First-principles data

Task: estimate the r2SCAN+U+rVV10 result for TlMnCl3 (thallium manganese chloride) [Pnma].
Answer: site magnetic moment (max.) 4.45 μ_B, saturation magnetization 0.00 T and energy of the lowest non-ferromagnetic order relative to the ferromagnetic state -40 meV per magnetic atom
As measured, TlMnCl3 (phase not stated) has an ordered moment of 4.7 μB (for Mn, 77 K).

Task: estimate the r²SCAN result for Cr2MnB4 [Immm].
Answer: site magnetic moment (max.) 2.66 μ_B, saturation magnetization 0.00 T, unsigned degree of spin polarisation at E_F 0.0 % and energy of the lowest non-ferromagnetic order relative to the ferromagnetic state -15 meV per magnetic atom